DFT results

We ran r2SCAN meta-GGA on GdNi2Zn3 (space group P6/mmm) and found that its calculated density is 8.57 g/cm^3, its formation energy ΔE_cp relative to the most competing phases is -16 meV atom⁻¹, its cohesive energy E_c is 3.34 eV/atom and its electronic density of states at the Fermi level N(E_F) is 0.61 per eV per atom.